First-principles data

Task: estimate the r2SCAN result for Ca<sub>2</sub>ZnO<sub>3</sub> in Cmc2<sub>1</sub>, no. 36.
Answer: density 3.65 g/cm³, energy above competing phases 100 meV/atom and cohesive energy 4.95 eV/atom

Task: estimate the optB86b-vdW result for beta-gallium selenide.
Answer: density 4.94 g/cm³ and energy above competing phases -68 meV/atom
Experiment gives GaSe (P63/mmc) a density of 5.03 g/cm³ (hexagonal).

Q: What does r2SCAN give for normal spinel magnesium orthotitanate?
A: The density is 3.62 g/cm³, the energy above competing phases is 0 meV/atom and the cohesive energy is 5.95 eV/atom.
Experimentally, it has a density of 3520 kg/m³ (cubic).

Task: estimate the PBEsol result for scandium monocarbide in Pnma, no. 62.
Answer: density 3.90 g/cm³, energy above competing phases -32 meV/atom and states at Fermi level 0.35 per eV per atom
In the lab, ScC (hexagonal) shows a density of 3.577 g/cm³ (X-ray).

Task: estimate the r2SCAN+rVV10 result for AlSiTe in R-3m.
Answer: density 3.71 g/cm³, energy above competing phases 3 meV/atom and cohesive energy 3.97 eV/atom

Q: What does HSE06 give for NdY<sub>3</sub>Mo<sub>8</sub>O<sub>30</sub> in P1, no. 1?
A: The density is 3.97 g/cm³ and the energy above competing phases is 11 meV/atom.

Q: What does r2SCAN give for Sc2Ni6Si in C2/m?
A: The density is 6.76 g/cm³, the energy above competing phases is 37 meV/atom, the cohesive energy is 5.02 eV/atom and the states at Fermi level is 0.48 per eV per atom.

Task: estimate the r2SCAN result for Sr<sub>5</sub>Ge<sub>2</sub>N<sub>6</sub> in C2/c, no. 15.
Answer: density 4.88 g/cm³, energy above competing phases -24 meV/atom and cohesive energy 4.30 eV/atom

Task: estimate the r2SCAN result for SrMg6In2 in P4/mmm.
Answer: density 3.31 g/cm³, energy above competing phases 14 meV/atom, cohesive energy 2.07 eV/atom and states at Fermi level 0.38 per eV per atom

Task: estimate the r2SCAN+rVV10 result for Nb3Rh7 in C2/m.
Answer: density 11.32 g/cm³, energy above competing phases 19 meV/atom, cohesive energy 6.65 eV/atom and states at Fermi level 0.68 per eV per atom

Task: estimate the r2SCAN result for NaCl-type scandium bismuthide.
Answer: density 7.77 g/cm³, cohesive energy 4.00 eV/atom and states at Fermi level 0.154 per eV per atom

Q: What does r2SCAN+rVV10 give for CaLa2TiO6 in P21/c?
A: The density is 5.70 g/cm³ and the cohesive energy is 6.91 eV/atom.

Q: What does r2SCAN give for Y3MnCo8 in R3m?
A: The density is 7.44 g/cm³, the energy above competing phases is 52 meV/atom, the cohesive energy is 4.55 eV/atom and the states at Fermi level is 0.82 per eV per atom.

Q: What does r2SCAN give for ScNb<sub>2</sub>Si<sub>2</sub> in P4/mbm, no. 127?
A: The density is 5.80 g/cm³, the energy above competing phases is 34 meV/atom, the cohesive energy is 6.01 eV/atom and the states at Fermi level is 0.42 per eV per atom.

Q: What does r2SCAN give for Ta<sub>2</sub>SiAs<sub>3</sub> in P-4m2, no. 115?
A: The density is 10.16 g/cm³, the energy above competing phases is 141 meV/atom, the cohesive energy is 5.27 eV/atom and the states at Fermi level is 0.20 per eV per atom.

Q: What does r2SCAN+U give for MnFeSiO4 in Pnma?
A: The density is 4.23 g/cm³ and the energy above competing phases is -5 meV/atom.
In experiments on it, the density is 4.249 g/cm³ (olivine, 298 K, X-ray diffraction).

Task: estimate the r2SCAN result for Ce<sub>2</sub>ThB<sub>6</sub>C<sub>3</sub> in R-3m, no. 166.
Answer: density 7.08 g/cm³, energy above competing phases -11 meV/atom, cohesive energy 6.76 eV/atom and states at Fermi level 0.35 per eV per atom

Task: estimate the r2SCAN+rVV10 result for Y5Ag2Bi in I4/mcm.
Answer: density 6.66 g/cm³, energy above competing phases 9 meV/atom, cohesive energy 4.27 eV/atom and states at Fermi level 0.89 per eV per atom

Task: estimate the r2SCAN result for GdTh<sub>5</sub> in Cmmm, no. 65.
Answer: density 11.34 g/cm³, energy above competing phases 43 meV/atom, cohesive energy 5.58 eV/atom and states at Fermi level 1.28 per eV per atom

Q: What does r2SCAN give for SnSb<sub>2</sub>Te<sub>3</sub> in P3m1, no. 156?
A: The density is 6.23 g/cm³, the energy above competing phases is 7 meV/atom and the cohesive energy is 2.68 eV/atom.

Q: What does LDA give for Y<sub>4</sub>PtCu<sub>3</sub> in Pmm2, no. 25?
A: The density is 7.58 g/cm³, the energy above competing phases is 8 meV/atom and the states at Fermi level is 0.70 per eV per atom.

Q: What does r2SCAN give for sodium ditungstate in Cmc2<sub>1</sub>, no. 36?
A: The density is 6.32 g/cm³, the energy above competing phases is 9 meV/atom and the cohesive energy is 5.78 eV/atom.

Task: estimate the r2SCAN result for Sc<sub>3</sub>Co<sub>2</sub>Si<sub>3</sub> in Cmcm, no. 63.
Answer: density 4.50 g/cm³, energy above competing phases 5 meV/atom, cohesive energy 5.23 eV/atom and states at Fermi level 0.39 per eV per atom

Task: estimate the r2SCAN+U result for Y<sub>24</sub>Cu<sub>7</sub>NiO<sub>48</sub> in P-1, no. 2.
Answer: density 5.49 g/cm³ and energy above competing phases 39 meV/atom

Task: estimate the r2SCAN+rVV10 result for K2Ga4O7 in P-31m.
Answer: density 5.09 g/cm³, energy above competing phases -20 meV/atom and cohesive energy 4.74 eV/atom

Q: What does r2SCAN+rVV10 give for alpha-hafnium oxide phosphate?
A: The density is 5.61 g/cm³, the energy above competing phases is -27 meV/atom and the cohesive energy is 6.70 eV/atom.

Q: What does r2SCAN give for Cu8Ga7BO16 in P1?
A: The density is 5.71 g/cm³, the energy above competing phases is 181 meV/atom and the cohesive energy is 4.58 eV/atom.

Task: estimate the r2SCAN result for Li<sub>8</sub>Fe<sub>4</sub>O<sub>11</sub> in P1, no. 1.
Answer: density 3.62 g/cm³, energy above competing phases 31 meV/atom and cohesive energy 4.61 eV/atom

Task: estimate the r2SCAN result for titanium silicon carbide MAX phase.
Answer: density 4.51 g/cm³, energy above competing phases -9 meV/atom, cohesive energy 6.59 eV/atom and states at Fermi level 0.36 per eV per atom
Experiment gives it a density of 4.5 g/cm³ (polycrystal, 298 K).

Q: What does r2SCAN give for Mn<sub>4</sub>Fe<sub>3</sub>In<sub>2</sub> in P-1, no. 2?
A: The density is 7.45 g/cm³, the energy above competing phases is 117 meV/atom, the cohesive energy is 3.43 eV/atom and the states at Fermi level is 0.51 per eV per atom.

Q: What does r2SCAN give for Ta<sub>5</sub>Al<sub>3</sub>B in P6<sub>3</sub>/mcm, no. 193?
A: The density is 11.80 g/cm³, the energy above competing phases is -4 meV/atom, the cohesive energy is 6.75 eV/atom and the states at Fermi level is 0.24 per eV per atom.

Task: estimate the r2SCAN+rVV10 result for chalcopyrite MgSnAs<sub>2</sub>.
Answer: density 4.44 g/cm³, energy above competing phases -24 meV/atom and cohesive energy 3.25 eV/atom